First-principles data

We ran rev-vdW-DF2 on the reaction ZnF* → Zn* + F* on Ir(111) and found that its d_TS(Zn-F), breaking bond is 3.63 Å, its magnitude of the TS imaginary frequency with the slab atoms held fixed is 46 1/cm, its net Bader charge of the adsorbate at the transition state is -0.15 e and its ZPE correction to the forward barrier is 0.00 eV.

We ran rev-vdW-DF2 on the surface reaction ZnF(ads) + H(ads) → Zn(ads) + HF(ads) on Ru(0001) (remark: the saddle is only one stage's, and another may be higher; DFT didn't follow the whole path) and found that its d_TS(Zn-F), breaking bond is 2.00 Å, its length of the forming F-H bond in the transition state is 1.30 Å, its magnitude of the TS imaginary frequency with the slab atoms held fixed is 1062 1/cm, its net Bader charge of the adsorbate at the transition state is 0.04 e and its ZPE correction to the forward barrier is -0.09 eV.